First-principles data

[GGA-PBEsol] CrRh2Co(100) surface (space group I4/mmm), film 3.7 angstroms in thickness (remark: doubtful): magnetization M = 0.2 μ_B/atom
[r²SCAN] CaPt3B (space group P4mm), O substituting for B, 1 in 8: density of states within about 0.4 eV of the Fermi energy = 0.351 states/eV per atom
[AM05] hexagonal Ni3In, antimony-on-indium substitution (Sb_In), 1 out of 6 (remark: doubtful: it includes the strain energy of another functional's geometry): substitutional energy = -0.7 eV
[r2SCAN+D3(BJ)] La6Sn3O2(101) surface (space group I4/mmm), film 14.3 angstroms in thickness: calculated bandgap energy = 0.0 eV
[Stillinger-Weber (force field)] HgZn2SSe2 (space group Cm): compression modulus = 69 GPa
[HSE] ScHfP2(11-20) surface (space group R-3m), film 12.9 angstroms in thickness: density of states within about 0.2 eV of the Fermi energy = 0.346 states/eV per atom
[HSE] ordered Ge1.5Si1.5N4 (space group P-6), bismuth-on-silicon substitution (Bi_Si), 1 out of 6 (remark: doubtful: a missing or small moment may come from starting with too little spin, or none): calculated largest spacing between adjacent energy levels near the Fermi level = 1.575 eV, calculated E_LUMO − E_HOMO = 0.000 eV, net spin magnetic moment per cell = 0.000 μB, largest on-site spin moment = 0.000 μB
[WC] MoRu6 (space group C2/m): density of states within about 0.2 eV of the Fermi energy = 1.083 states/eV per atom
[HSE] Cd3Ga2GeO8 (space group Cm), neutral oxygen vacancy (V_O) (site 5 of 8), 28 atoms per supercell, pure elements as reference (remark: doubtful: it includes the strain energy of another functional's geometry): formation energy = 2.7 eV
[r²SCAN] ordered Sc0.25Al0.75N (space group Amm2), neutral aluminum vacancy (V_Al) (site 1 of 2), 64 atoms per supercell, pure elements as reference: formation energy = 9.1 eV
[GGA-PBEsol] Zn3Ga2Ge3N8 (space group P-4), neutral Ga vacancy (site 1 of 2), 32-atom cell: net spin magnetic moment per cell = 3 μB, largest on-site spin moment = 0.484 μB
[GGA-PBEsol] ScTi2Co3 (space group P4/mmm), neutral cobalt antisite on the titanium site (Co_Ti), 24 atoms per supercell, pure elements as reference: formation energy = 1.5 eV